{"compound": "BaSr2Si6N2O12", "space_group": "P-3", "method": "WC", "remark": "doubtful: it includes the strain energy of another functional's geometry", "mixing enthalpy with respect to P-3 Ba3Si6N2O12 and P-3 Sr3Si6N2O12 [meV per atom]": 1.388}